Computed values

| Crystal | System | Functional | Remark | Log10 of the uptake rate on W(110) over that on SiO2 (150 °C) | Log10 of the uptake rate on W(110) over that on SiO2 (250 °C) | Log10 of the uptake rate on W(110) over that on SiO2 (350 °C) |
|---|---|---|---|---|---|---|
| bare W(110) versus amorphous SiO2 with 4.1 OH per nm² | initial uptake of triisobutylaluminium with no inhibitor, precursor at 10 Pa | transition-state theory on r²SCAN+rVV10 (no better than guessing on published processes) | this method missed its lab check on sticking probabilities; first steps on ideal surfaces, not a film's selectivity; one patch of a glass that a learned potential made; the slab has a lower form; this approach missed its lab check on selectivity; uptake on W(110) may be too high | 0.0 | 0.0 | 0.0 |